Q: What does DFT-r2SCAN give for HfHgF6 in R-3 (remark: doubtful: it relaxed to a cell whose proportions differ from the given one's by over 8%)?
A: The hole effective mass (harmonic mean over directions) is 1.647 m_e, the G_Hill is 9.48 GPa, the polycrystalline Young's modulus (Hill) is 22.08 GPa, the elastic modulus C11 is 19.57 GPa and the elastic modulus C12 is -1.67 GPa.

Q: What does SevenNet-l3i5 (machine-learned potential) give for Mn4BeSe2Te3 in Cm (on the lattice of BeCd4Se2Te3)?
A: The softest optical mode frequency at q = 0 (negative if unstable) is 42.29 cm^-1.

Q: What does DFT-HSE06 give for Hf2C in P-3m1?
A: The cell volume per atom is 17 Å³/atom.

Task: estimate the DFT-HSE06 result for Li2SiSe3 in Imm2.
Answer: computed minimum direct band gap 1.826 eV

Q: What does PET-OMat-S (machine-learned potential) give for ZrHfN in P3m1?
A: The G_Hill is 76.12 GPa, the polycrystalline Young's modulus (Hill) is 195.8 GPa, the elastic modulus C11 is 300.8 GPa, the elastic modulus C12 is 77.19 GPa, the elastic modulus C13 is 76.80 GPa and the elastic modulus C33 is 307.8 GPa.

Task: estimate the DD-PBE0 result for BaSrScAsO6 in F-43m.
Answer: computed energy gap 5.5 eV

Task: estimate the rev-vdW-DF2 result for Tl2BaTe4 in Cccm.
Answer: ΔE_f -0.6 eV atom⁻¹

Q: What does mBEEF give for CuCo3 in P4/mmm?
A: The ΔE_f is 0.0 eV atom⁻¹.

Q: What does HSE06+D3 give for Li2H6PtO6 in P-3 (-2.25% biaxial strain in the (0001) plane) (remark: without LO-TO splitting)?
A: The highest phonon wavenumber at q = 0 (without LO–TO splitting) is 3685 cm^-1.

Task: estimate the DFT-HSE06 result for CaZnF5 in C2/c.
Answer: computed energy gap 0.0 eV

Q: What does MACE-MPA-0 (machine-learned potential) give for V10ZrHf in C2/m (+1.6% biaxial strain in the (001) plane)?
A: The cell volume per atom is 15 Å³/atom.

Q: What does r2SCAN+rVV10 give for NbTa2N3 in Amm2?
A: The DOS near E_F (about ±0.4 eV) is 0.063 states/eV per atom.